Computed values

Formula & Symmetry & Functional & Heat of formation [eV atom⁻¹] \\
\hline
trigonal MgRh$_3$Y$_2$ & P$\bar{3}$m1, no. 164 & PET-OMat-S (machine-learned potential) & -0.7 \\
TaNb5Mo6 & Immm & DFT-PBEsol & -0.1 \\